* Hf2TiC3 (space group Immm, orthorhombic): PET-OMAD-S (machine-learned potential) volume 12 A^3/atom
* CuAu-I ordered In0.5Ga0.5As, under uniaxial strain of +1.5% in the [110] direction: PET-MAD-S 1.6 (machine-learned potential) volume 26 A^3/atom